## C15 LaIr2
revTPSS results
volumetric mass density: 15.57 g/cm3
DOS(EF): 0.34 per eV per atom

## PdCu3Ga2 (P-3m1)
r²SCAN results
volumetric mass density: 9.28 g/cm3
energy above the lowest-energy combination of other phases: 43 meV atom⁻¹
cohesive energy: 3.82 eV atom⁻¹
DOS(EF): 0.23 per eV per atom

## CsSc4SnO2Te2 (P4/mmm)
r²SCAN results
volumetric mass density: 4.89 g/cm3
energy above the lowest-energy combination of other phases: 95 meV atom⁻¹
cohesive energy: 5.00 eV atom⁻¹
DOS(EF): 0.29 per eV per atom

## Ni3Ru2Al6 (P-3m1)
r²SCAN results
volumetric mass density: 6.20 g/cm3
energy above the lowest-energy combination of other phases: 32 meV atom⁻¹
cohesive energy: 5.08 eV atom⁻¹
DOS(EF): 0.18 per eV per atom

## Ni21In2P6 (Fm-3m)
r²SCAN results
volumetric mass density: 8.23 g/cm3
energy above the lowest-energy combination of other phases: -15 meV atom⁻¹
cohesive energy: 4.65 eV atom⁻¹
DOS(EF): 0.39 per eV per atom

## rock-salt MgSe
r²SCAN results
volumetric mass density: 4.17 g/cm3
energy above the lowest-energy combination of other phases: 10 meV atom⁻¹
experimental value: density 4.21 g/cm³ (rock salt)

## MgAs2O6 (P42/mnm)
r²SCAN results
volumetric mass density: 5.31 g/cm3
cohesive energy: 4.38 eV atom⁻¹

## In4Hf9N6 (P-3m1)
r²SCAN results
volumetric mass density: 12.09 g/cm3
energy above the lowest-energy combination of other phases: 36 meV atom⁻¹
cohesive energy: 6.32 eV atom⁻¹
DOS(EF): 0.38 per eV per atom

## TaMoN (P4/nmm)
revTPSS results
volumetric mass density: 13.15 g/cm3
DOS(EF): 0.24 per eV per atom

## Li2CuGeS4 (I-42m)
r²SCAN results
volumetric mass density: 2.97 g/cm3
energy above the lowest-energy combination of other phases: 76 meV atom⁻¹
cohesive energy: 3.62 eV atom⁻¹

## CuBeO2 (P42/mmc)
r2SCAN+U results
volumetric mass density: 4.98 g/cm3
energy above the lowest-energy combination of other phases: 30 meV atom⁻¹

## Ti6GaC5Sb (P3m1)
r²SCAN results
volumetric mass density: 5.59 g/cm3
energy above the lowest-energy combination of other phases: 40 meV atom⁻¹
cohesive energy: 6.35 eV atom⁻¹
DOS(EF): 0.22 per eV per atom